DFT results

H-transfer step from adsorbed CH3C(CH2)NH2 to the Pt(111) surface, CH3C(CH2)NH2* → CH3C(CH)NH2* + H* | RPBE//rev-vdW-DF2 (remark: not checked against measurements) | ΔE of reaction with adsorbates at infinite separation 0.28 eV
loss of one H atom from adsorbed CH2C(CH)CH2 to the surface, forming CH2C(C)CH2* and H*, on Al-terminated Ni2Al3(10-11) | r2SCAN+rVV10//rev-vdW-DF2 (remark: not checked against measurements) | ΔE of reaction with adsorbates at infinite separation 0.07 eV
splitting of surface-bound HCHO into surface-bound CH2 and O on the rhodium (111) surface already carrying 1.9 cyclopentadienyl ligands per square nanometer, slab cell with a surface area of 1.57 nm² | rev-vdW-DF2 (remark: not checked against measurements) | ΔE of reaction with adsorbates at infinite separation -0.25 eV
the reaction SiH2I2* → SiHI2* + H* on Ni/Si-terminated NiSi(111) precovered with 8.6 CO per nm², 1.16 nm² cell | optB88-vdW//rev-vdW-DF2 (remark: not checked against measurements; the surface itself rearranges; it may split as it lands; the layer rearranges into a higher form than its reference, and a lower one may exist) | ΔE of reaction with adsorbates at infinite separation 0.40 eV
step MoF6* + Si* -> MoF5* + SiF* over Mo/Si-terminated tetragonal-phase MoSi2(110) | rev-vdW-DF2 (remark: this method puts whole depositions too far uphill) | ΔE of reaction with adsorbates at infinite separation -1.94 eV
reaction C6H6* → cyclo[CCHCHCHCHCH]* + H* on Ru/Si-terminated CsCl-type RuSi(110) precovered with 14.4 Si per nm², slab cell with a surface area of 0.97 nm² | optB88-vdW//rev-vdW-DF2 (remark: not checked against measurements; the surface itself rearranges) | ΔE of reaction with adsorbates at infinite separation -0.10 eV
Ge(111) surface with each topmost Ge atom bonded to one H atom, etch step (*Ge)GeBr3 → *GeBr + GeBr2(g) (GeBr2 leaving), A_cell = 1.25 nm² | RPBE//r2SCAN+rVV10 (remark: r2SCAN+rVV10 missed its lab check on desorption) | reaction energy to separated products 0.04 eV
the reaction Co(CO)2(NO)* → Co(CO)(NO)* + CO* on Co(0001) | rev-vdW-DF2 (remark: this method puts whole depositions too far uphill; a ligand is bound by another atom than usual) | ΔE of reaction with adsorbates at infinite separation -0.23 eV
N2H4(ads) → NH2NH(ads) + H(ads) on Ir(211) with 1.6 nm⁻² of preadsorbed hexafluoroacetylacetonate, 1.82 nm² cell, hfac: hexafluoroacetylacetonate | rev-vdW-DF2 (remark: not checked against measurements) | ΔE of reaction with adsorbates at infinite separation 0.04 eV
otherwise adsorbate-free InN(10-10) surface, reaction Ga(CH3)2* → GaCH3* + CH3* (decomposition of an adsorbed fragment; the group's CH3 moves to a surface In atom that is three or more bonds from its site, and its Ga atom bonds to a surface N atom that is two bonds from its site) at two bonded surface atoms (In-H and N-Ga(CH3)2), in-plane supercell area 1.61 nm² | HSE06-D3(BJ)//r2SCAN+rVV10 (remark: not checked against measurements) | net energy change on reaction, ΔE 0.02 eV | reaction energy for forming the product at the most favourable site found -0.61 eV
BSG (Si30B8O72, B:Si = 4:15), reaction B-O + HCl → B-Cl + H-O of one molecule with one B-O bond, at one 1.37 Å bond chosen for a low-energy saddle point, where the B under attack has 3 O neighbours and the leaving O has 1 B and 1 Si, its other bond lying at 130° to this one | rev-vdW-DF2 on r2SCAN+rVV10 geometries (remark: the same calculation in r2SCAN+rVV10 missed its lab check on reaction energies; the glass is a bond-switching model; the attacked bond doesn't fully break) | energy change on reaction, starting from the free gas and the gas-free glass (negative when favoured) 0.17 eV
the reaction HfF4* → HfF3* + F* on Hf/N-terminated HfN(100) | optB88-vdW//rev-vdW-DF2 (remark: this method puts whole depositions too far uphill) | ΔE of reaction with adsorbates at infinite separation 0.33 eV
the reaction CN* → C* + N* on Al/Cu-terminated η2-CuAl(001) (axes b < c < a) | optB88-vdW//rev-vdW-DF2 (remark: not checked against measurements) | ΔE of reaction with adsorbates at infinite separation 0.85 eV
TeO2 with an amorphous structure, reaction Te-O + HF → Te-F + H-O of one molecule with one Te-O bond, a single typical 1.91 Å bond between the attacked Te (bound to 3 O) and the leaving O (bound to 2 Te, bond angle 131°) | PBE0-D3(BJ) on r2SCAN+rVV10 geometries (remark: the same calculation in r2SCAN+rVV10 missed its lab check on reaction energies; a learned potential made the glass; the molecule splits at another bond first; the attacked bond doesn't fully break) | energy change on reaction, starting from the free gas and the gas-free glass (negative when favoured) -0.22 eV
the reaction Si2H6* + F* → SiH3SiH2* + HF* on Si-terminated PtSi(011) (axes b < a < c) precovered with 5.1 F per nm², 1.58 nm² cell | r2SCAN+rVV10//rev-vdW-DF2 (remark: not checked against measurements; it may split as it lands; the surface itself rearranges) | ΔE of reaction with adsorbates at infinite separation 0.60 eV
amorphous SiO2 with 4.1 OH per nm², reaction O-H* + O-La(OH)2* → (O)2La(OH)* + H2O (condensation; following O-H* + LaCp3 → O-La(C5H5)2* + CpH and then O-La(C5H5)2* + H2O → O-La(C5H5)(OH)* + CpH and then O-La(C5H5)(OH)* + H2O → O-La(OH)2* + CpH; the grafted La is bonded to two O and three OH of the surface), 1.45 nm² cell | r2SCAN+rVV10 (remark: not checked against measurements; one patch of a glass that a learned potential made; other bonds change too; the initial surface has a lower form) | reaction energy to the separated products 0.42 eV | energy change to the adsorbed products, before desorption -0.52 eV